RPBE on rescaled PBEsol geometries predicts that the I adatom on the (111) surface of copper (Cu) (Fm-3m) (unreconstructed vicinal (557), A-type steps, 12.4 Å terraces, one I per 7.6 Å of step, I in an fcc site at the step, bound to 1 edge and 2 terrace Cu atoms) (remark: not checked against measurements) has an energy relative to its best terrace site of -0.10 eV.